At the r²SCAN level, AuI (gold(I) iodide) (P4_2/ncm) shows a calculated electronic band gap of 2.00 eV.